formula; symmetry; system; theory; remark; result
Al1 N1; -; gold dopant on an aluminum site (Au_{Al}), charge +1, spin 3/2, about C3v symmetry, nucleus: Al with 4 N at 1.87 to 1.91 Å, 3.15 Å from the atom with the most spin, mean of 3 alike; r²SCAN on HSE06 geometries; -; "quadrupole coupling eQVzz/h of ²⁷Al 5.01 MHz; net spin on the atom (in its Voronoi cell) 0.004 electrons"
amorphous In-Ga-Zn-O (In:Ga:Zn = 1:1:4); -; "O atom (bonded to 2 Ga and 1 Zn; 3.18 Å from the defect) at an O vacancy (charge 0; the missing O was bonded to 1 Ga and 2 Zn; nearest metals Ga at 1.5 Å, Zn at 1.7 Å, Zn at 2.2 Å, Zn at 3.1 Å and Zn at 3.2 Å)"; HSE06 on r²SCAN geometries; "such values missed their lab check; a learned potential made the glass"; quadrupole coupling C_Q of ¹⁷O 3.42 MHz
Zn at the Mo(110)/β-Si3N4(0001) coincidence interface; -; area per solute 1.05 nm², supercell with 15:2 surface cells, rotation angle 19.5°, in-plane strains in Si3N4 of 3.6% and 1.5%; PBEsol; "the same calculation in r2SCAN missed its lab check; an idealized interface, with no sites tried inside the Si3N4; the fracture surfaces are metastable; the parted face has a broken bond, near which the guest sits; includes a transfer of charge that parted faces wouldn't have"; Rice-Wang change in the work of separation per solute atom (negative if embrittling) (solute on the Si3N4 fracture surface) -1.65 eV
amorphous InGaZnO4 (cooled at 3 K/ps); -; "Ga atom (bonded to 5 O; 3.70 Å from the defect) at an O vacancy with one H 4.4 Å away (charge +1; as H on metal; the missing O was bonded to 2 Ga and 1 Zn; the metals nearest to the vacant site are Ga at 1.8 Å, Ga at 2.0 Å, Zn at 2.7 Å, Zn at 2.9 Å and Zn at 3.2 Å)"; LAK on r²SCAN geometries; "such values missed their lab check; a learned potential made the glass"; quadrupole coupling C_Q of ⁷¹Ga 18.0 MHz
o-HfO2; Pca21; nitrogen dopant on an oxygen site (N_{O}), on O bonded to 4 Hf at 2.18 Å on average, magnetization 0 μB per cell at charge +7 and 1 μB per cell at charge +6; HSE06; "it has rearranged away from the named sites; a lower electronic state was found; one charge is never the lowest (negative U); an unsure charge correction; the carrier changes its orbital on the way; one vibration describes it poorly; a lower structure may be missing; from an extrapolated curve; such barriers missed their lab check, and real ones can be far lower"; classical capture barrier from the configuration-coordinate curves (electron capture at charge +7) 0.00 eV
N1 Ta2; P-31m; B_{i} migration, stable configuration: substitutional B on the N sublattice plus the ejected N atom; RPBE on rescaled r²SCAN geometries; "not checked against measurements; the lowest interstitial has a host atom off its site, which may take a high barrier to reach; in the undisturbed crystal it would dissolve less, bind to vacancies more strongly and perhaps move faster; reaching this path from the most stable site may cost more"; "migration barrier for diffusion in three dimensions (without zero-point energy) 3.40 eV; migration barrier for diffusion in three dimensions (with zero-point energy from r2SCAN) 3.34 eV"
polar orthorhombic (Pca21) Hf0.5Zr0.5O2 with Y on 9.38% of the cation sites and V on 9.38% of the cation sites; -; stress-free, one quasi-random Hf13Zr13Y3V3O64 cell, uniform polarization reversal with oxygen crossing the cation planes, through Pbcm; r²SCAN+rVV10; "not checked against measurements; the polar phase is strongly distorted"; "switching barrier 107.7 meV per formula unit; energy of the reversed state relative to the start, with the dopants left in place 13.0 meV per formula unit; spontaneous polarization (half the charge switched along c) 82.0 μC/cm²"
transport of a substitutional Ge atom with an accompanying vacancy on the Ru sublattice along the Σ3 (111)[1-10] symmetric tilt grain boundary of CsCl-prototype RuAl; -; -; r2SCAN; not checked against measurements; segregation energy from the same defect in bulk RuAl (negative if bound) -1.48 eV